Computed values

r2SCAN meta-GGA run on Sc5Ge2Se2 (space group Cmce, No. 64) finished: mean atoms-in-molecules (AIM) basin volume for Sc = 12.3 Å³, mean atoms-in-molecules (AIM) basin volume for Ge = 28.1 Å³, mean atoms-in-molecules (AIM) basin volume for Se = 30.2 Å³
r2SCAN meta-GGA run on Hf6PdIn2 (space group P-62m, No. 189) finished: mean atoms-in-molecules (AIM) basin volume for Hf = 18.9 Å³, mean atoms-in-molecules (AIM) basin volume for Pd = 24.8 Å³, mean atoms-in-molecules (AIM) basin volume for In = 26.9 Å³
r²SCAN+U+rVV10 run on TlCrBr4 (space group C2/c, No. 15) finished: mean atoms-in-molecules (AIM) basin volume for Tl = 35.4 Å³, mean atoms-in-molecules (AIM) basin volume for Cr = 10.2 Å³, mean atoms-in-molecules (AIM) basin volume for Br = 33.2 Å³
r²SCAN+U run on CuCr2PuO8 (space group Cmmm, No. 65) finished: mean atoms-in-molecules (AIM) basin volume for Cu = 8.1 Å³, mean atoms-in-molecules (AIM) basin volume for Cr = 7.1 Å³, mean atoms-in-molecules (AIM) basin volume for Pu = 13.7 Å³, mean atoms-in-molecules (AIM) basin volume for O = 11.8 Å³